According to r²SCAN+U, GaCrO₃ (No. 12) has a ΔH_f of -2.28 eV/atom.
According to r²SCAN+U, FeAuF₄ (No. 53) has a ΔH_f of -1.93 eV/atom.
According to r²SCAN, of the electrons alone, Li2ZnSi4 (I-4) has a n of 4.065 and an optical anisotropy Δn of 0.001.
According to r2SCAN, VTcO₄ (No. 109) has a calculated bandgap energy of 0.25 eV.